First-principles data

With r²SCAN, we obtain for Cs₄KHg₃F₁₂ (Im3̄m) a K_0 of 44 GPa.

With r²SCAN, we obtain for ZnGaAlO₄ (Imma) a K_0 of 204 GPa.

With r²SCAN, we obtain for CdSb₂O₆ (P3̄1m) a K_0 of 128 GPa.

With r2SCAN+rVV10, we obtain for CdZn₄Se₅ (I4̄m2) a K_0 of 65 GPa.

With r2SCAN+rVV10, we obtain for PbS₂ (P3̄m1) a K_0 of 34 GPa.

Calculations on NiAs-type TiS with DFT-LDA yield a K_0 of 166 GPa.

With r²SCAN, we obtain for K2Al2O(OH)6 (Aea2) a K_0 of 34 GPa.

Calculations on V₂O₃(SeO₄)₂ (C2/c) with r2SCAN+rVV10 yield a K_0 of 46 GPa.

Calculations on LaIn3S6 (P21/m) with r²SCAN yield a K_0 of 68 GPa.

With r²SCAN, we obtain for L12 Ni₃Cu a K_0 of 206 GPa.

Calculations on Rb₂SnAs₂Se₆ (P3̄) with r2SCAN+rVV10 yield a K_0 of 28 GPa.

Calculations on TiReSi (P6̄2m) with r²SCAN yield a K_0 of 238 GPa.

With r²SCAN, we obtain for Nd3P2Te (P-3m1) a K_0 of 75 GPa.

With r2SCAN+U, we obtain for Cs₂KMnF₆ (I4/mmm) a K_0 of 39 GPa.

With r²SCAN, we obtain for Cu (no spin) a K_0 of 164 GPa. Experimentally, Cu (fcc, Fm-3m) has a bulk modulus of 137 GPa.

Calculations on InSb2Se3 (P-3m1) with r2SCAN+rVV10 yield a K_0 of 32 GPa.

With r²SCAN, we obtain for Fe₂CuSn₂ (Pmma) a K_0 of 100 GPa.

With r²SCAN, we obtain for BaAl₂Te₄ (P4/nbm) a K_0 of 24 GPa.

Calculations on W2Al (P42/mnm) with r²SCAN yield a K_0 of 251 GPa.

With r²SCAN, we obtain for LiTaO₂ (P6₃/mmc) a K_0 of 176 GPa.

Calculations on ilmenite NaBiO₃ (R3̄) with r²SCAN yield a K_0 of 68 GPa.

With r2SCAN+rVV10, we obtain for Lu₂Cu(SO₄)₂(TeO₃)₂ (P1̄) a K_0 of 53 GPa.

With r²SCAN, we obtain for ZrNiSn half-Heusler a K_0 of 132 GPa.

With r2SCAN+rVV10, we obtain for CuAlTeSe (Cc) a K_0 of 66 GPa.